First-principles data

PBEsol run on Ba4SeS3I4 (C2, No. 5) finished: low-frequency dielectric constant = 9.3